Computed values

compound; functional; net magnetic moment [μB per atom]
rutile-type O₂Os; r²SCAN+D4; 0.00